First-principles data

Within r²SCAN+rVV10, Mg2BN2F in #187 is found to have a computed electronic band gap of 3.44 eV.